formula & symmetry & system & theory & mean electron effective mass [m_e] & measured \\
\hline
In₂O₃ (indium(III) oxide) & C2/m, No. 12 & 5 GPa & SCAN+rVV10 & 0.16 & In2O3 (cubic, Ia-3) at ambient pressure: electron mass 0.3 m_e \\